DFT results

hybrid DFT (HSE06) predicts that TiCa4SiO8 (Cmmm, no. 65) (remark: doubtful: the cell and its end members may not have kept one structure) has an energy of mixing from Ca2SiO4 and Ca2TiO4 in the I4/mmm structure of -18.92 meV/atom.